Computed values

rev-vdW-DF2 gives Mo self-diffusion in bulk Mo (remark: the same calculation in r2SCAN missed its lab check) a migration barrier of the Mo vacancy of 1.19 eV and a migration barrier of the Mo self-interstitial of -0.01 eV.